Calculated properties

We ran LAK on Pb incorporated on the Al sublattice in AlBN2 [P-4m2] (1 in 8) and found that its net spin moment of the cell is 1 μB and its largest spin moment on one atom is 0.161 μB. When C incorporated on the N sublattice (next to 3 Al and 1 Ga) in AlGa3N2P2 [P3m1] (1 in 8) is calculated with PBE (remark: doubtful), the net spin moment of the cell is 0.000 μB and the largest spin moment on one atom is 0.000 μB. When Nb incorporated on the Ti sublattice (site 1 of 2) in Ti2ZrHfSe8 [Pmm2] (1 in 4) is calculated with r2SCANh (remark: doubtful), the net spin moment of the cell is 0.500 μB and the largest spin moment on one atom is 0.288 μB. We ran PBEsol on a neutral Li interstitial defect in Cr2O3 [R-3c] (40-atom cell) (remark: doubtful) and found that its net spin moment of the cell is 0.002 μB and its largest spin moment on one atom is 2.085 μB. We ran PBEsol on a neutral Si vacancy (site 2 of 2) in GeSi3O8 [P2/m] (48-atom cell) (remark: doubtful: the moment doesn't fit the electron count, so bands are partly filled on this k-mesh) and found that its net spin moment of the cell is 3.031 μB and its largest spin moment on one atom is 0.317 μB. We ran WC on a neutral Si vacancy in HfSiO4 [Cmmm] (24-atom cell) and found that its net spin moment of the cell is 3.971 μB and its largest spin moment on one atom is 0.454 μB. We ran rSCAN on Se incorporated on the Cl sublattice in fluorite-type SrCl2 (25% Se) and found that its net spin moment of the cell is 1 μB and its largest spin moment on one atom is 0.343 μB. We ran LDA on a neutral Al vacancy in Al3GaN4 [Pm-3m] (32-atom cell) (remark: doubtful: the moment doesn't fit the electron count, so bands are partly filled on this k-mesh) and found that its net spin moment of the cell is 0.588 μB and its largest spin moment on one atom is 0.040 μB. We ran PBEsol on a neutral In vacancy in Cu2InGaO4 [P-3m1] (32-atom cell) and found that its net spin moment of the cell is 2.999 μB and its largest spin moment on one atom is 0.223 μB. When Au incorporated on the Ni sublattice in NiCO3 [R-3c] (1 in 8) is calculated with PW91, the net spin moment of the cell is 1 μB and the largest spin moment on one atom is 1.542 μB. We ran PBEsol on N incorporated on the O sublattice (next to 2 Nb) in NbFePb2O6 [Pmm2] (16.7% N) (remark: not the ground state; doubtful: the moment doesn't fit the electron count, so bands are partly filled on this k-mesh) and found that its net spin moment of the cell is 3.867 μB and its largest spin moment on one atom is 2.747 μB. When C incorporated on the N sublattice (site 2 of 2) in β-Si3N4 (12.5% C) is calculated with PBEsol, the net spin moment of the cell is 0.991 μB and the largest spin moment on one atom is 0.339 μB. We ran r2SCAN on a neutral In self-interstitial in GaIn5P6 [P3m1] (36-atom cell) (remark: doubtful) and found that its net spin moment of the cell is 0.100 μB and its largest spin moment on one atom is 0.010 μB. We ran LDA on a neutral F vacancy in Mg3FCl5 [P3m1] (36-atom cell) (remark: doubtful) and found that its net spin moment of the cell is 0.000 μB and its largest spin moment on one atom is 0.000 μB. We ran PBEsol on P substituting for O (site 2 of 4) in BaSrTi2O6 [P4mm] (1 in 24) and found that its net spin moment of the cell is 1 μB and its largest spin moment on one atom is 0.300 μB. When Fe incorporated on the Ga sublattice (site 2 of 2) in Al2Ga3P2As3 [Imm2] (6.67% Fe) is calculated with PBE (remark: doubtful: the moment doesn't fit the electron count, so bands are partly filled on this k-mesh), the net spin moment of the cell is 4.5 μB and the largest spin moment on one atom is 3.196 μB. When a neutral N interstitial defect in rutile TiO2 (24-atom cell) is calculated with PBE, the net spin moment of the cell is 1 μB and the largest spin moment on one atom is 0.409 μB. When a neutral Sb vacancy (next to 6 Te) in GeSb2S2Te2 [R3m] (28-atom cell) is calculated with r2SCAN (remark: doubtful), the net spin moment of the cell is 0.260 μB and the largest spin moment on one atom is 0.038 μB. When Nb incorporated on the Mo sublattice (next to 6 Se) in Mo2SSe3 [P3m1] (25% Nb) is calculated with PBE (remark: doubtful), the net spin moment of the cell is 0.292 μB and the largest spin moment on one atom is 0.262 μB. We ran r2SCAN on a neutral As vacancy in Ga2InAlP3As [Pm] (32-atom cell) (remark: doubtful) and found that its net spin moment of the cell is 0.380 μB and its largest spin moment on one atom is 0.043 μB. We ran PBEsol on a neutral Na antisite on the Hg site in HgNa2O2 [I4/mmm] (25-atom cell) and found that its net spin moment of the cell is 1 μB and its largest spin moment on one atom is 0.377 μB. When Sb substituting for Se (next to 1 Hg and 3 Mg) in MgHgSe2 [P3m1] (5.56% Sb) is calculated with r2SCAN, the net spin moment of the cell is 1 μB and the largest spin moment on one atom is 0.221 μB. When Sn incorporated on the In sublattice in chalcopyrite InLiTe2 (1 in 8) is calculated with r2SCAN (remark: doubtful: the moment doesn't fit the electron count, so bands are partly filled on this k-mesh), the net spin moment of the cell is 0.817 μB and the largest spin moment on one atom is 0.111 μB. When O incorporated on the N sublattice (site 4 of 8) in Ge3Si3N8 [Pm] (12.5% O) is calculated with PBE, the net spin moment of the cell is 1 μB and the largest spin moment on one atom is 0.146 μB.